Task: estimate the r2SCAN+rVV10 result for CuPt-ordered InAs0.5P0.5.
Answer: rms displacement along one axis at 0 K (In) 0.041 Å, rms displacement along one axis at 0 K (As) 0.042 Å and rms displacement along one axis at 0 K (P) 0.050 Å